A substitutional Ir impurity at the Al site in wurtzite AlN (P63mc, no. 186) was studied in G0W0 from r²SCAN + r²SCAN relaxation energies (remark: spin-orbit coupling matters here, and is left out; less sure for a partly filled d or f shell; the host's gap may be too narrow; not converged with the cell's size; not checked against measurements), where its trap level Et − Ev (2+/+) equals 1.82 eV.
Within HSE, substitutional Cr on the Mo site in freestanding 2H-MoSe2 monolayer (remark: such values missed their lab check) is found to have a trap level Et − Ev (+/0) of -0.14 eV, a donor ionization energy (+/0) of 2.12 eV, a (+1/0) charge transition level relative to the vacuum level of -5.86 eV, an acceptor ionization energy (0/-) of 1.50 eV, a trap depth Ec − Et (0/-) of 0.47 eV and a (0/-1) charge transition level relative to the vacuum level of -4.22 eV.